Crystal & Symmetry & Functional & Remark & Mean Ti-site bond distance (CN = 6) [Å] \\
\hline
Mo$_{3}$TiSSe$_{7}$ & Pm & r2SCAN+D3(BJ) & - & 2.519 \\
Ti$_{3}$ZrSSe$_{7}$ & Cm & r2SCAN+rVV10 & - & 2.552 \\
calcium yttrium titanium oxide Ca$_{2}$Y$_{3}$TiO$_{8}$ & Cm & r2SCAN meta-GGA & - & 2.112 \\
TaWTi2C4 & C2/m & DFT (PBEsol) & - & 2.161 \\
tin titanium bromide SnTiBr$_{6}$ & C2/m & HSE06+D3 & - & 2.505 \\
NiTi2S4 & C2/m & DFT (PBEsol) & - & 2.416 \\
gadolinium yttrium titanium oxide GdY$_{3}$Ti$_{4}$O$_{12}$ & Pm & DFT (PBEsol) & not the ground state & 2.015 \\
La4TiPS2 & P2/m & r2SCAN meta-GGA & - & 3.128 \\